First-principles data

Al3OF7 (space group Cmcm)
functional: DFT (r2SCAN)
total magnetic moment per atom: 0.00 μ_B/atom

VSr3Sb3 (space group Cmce)
functional: hybrid DFT (HSE06)
E_f: -0.95 eV/atom

CaScCF (space group P63mc)
functional: DFT (r2SCAN)
total magnetic moment per atom: 0.00 μ_B/atom

MnTiSi (space group Pnma), (1 0 1) slab
functional: DFT (r2SCAN)
E_vac − E_F: 4.01 eV

Mn2ZnCu4O8Te (space group C2/m)
functional: r²SCAN+U
total magnetic moment per atom: 0.00 μ_B/atom

Ni5MgSc (space group R3m)
functional: DFT (r2SCAN)
ρ_calc: 6.70 g cm⁻³
E_hull (compound itself excluded from the hull): 15 meV per atom
E_coh per atom: 4.46 eV/atom
density of states at the Fermi energy: 0.77 per eV per atom

ZnSr2SiS5 (space group P2_1)
functional: DFT (r2SCAN)
ρ_calc: 3.27 g cm⁻³
E_hull (compound itself excluded from the hull): 49 meV per atom
E_coh per atom: 4.31 eV/atom

CrAg2CO2F6 (space group P-1)
functional: DFT (r2SCAN)
E_f: -1.90 eV/atom